Computed values

Calculations on the reaction Al-O + H2 → Al-H + H-O of one molecule with one Al-O bond in a-Al2SiO5 (at a typical 1.87 Å Al–O bond (attacked Al with CN = 5 to O, leaving O bound to 4 Al, angles 84°, 123° and 138° to the bond), bare site without the molecule) with r2SCAN+rVV10 (remark: a learned potential made the glass) yield a Bader charge on Al at the site of attack of 2.51 e and a QTAIM charge of the leaving O atom of -1.68 e. Calculations on the reaction Al-O + NH3 → Al-NH2 + H-O of one molecule with one Al-O bond in a-LaAlO3 (at one 1.78 Å bond picked for a low transition state, with the attacked Al bonded to 4 O, and the leaving O to 2 Al and 2 La at angles of 99°, 109° and 136° to the bond, at the transition state) with r2SCAN+rVV10 (remark: a learned potential made the glass; other bonds change too) yield a Bader charge on Al at the site of attack of 2.49 e, a QTAIM charge of the leaving O atom of -1.48 e, a partial charge (Bader) on the molecule's N of -1.43 e and an AIM charge on the hydrogen atom being transferred of 0.58 e.